First-principles data

[SevenNet-l3i5 (machine-learned potential)] SiO2 [Ima2, No. 46], neutral oxygen-site vacancy (site 3 of 3), 36-atom supercell, O-rich conditions: defect formation energy = 5.45 eV